[r²SCAN] Ba2V2O7 (space group P-1), 600 K: median free path ℓ of the phonons that carry heat = 5.1 nm, median speed of heat-carrying phonons = 1.9 km s⁻¹, median τ of heat-carrying phonons = 2.1 ps
[r²SCAN] BaPd(PO4)2 (space group C2/m): maximum polar-mode LO frequency ω_LO = 1161 cm-1